When ordered Cd0.5Mg0.5Se [P3m1] is calculated with DFT-PBE, the V/N is 28.2 Å³ per atom.

When TaTiC2 [R-3m] is calculated with DFT-PBEsol, the V/N is 10.5 Å³ per atom.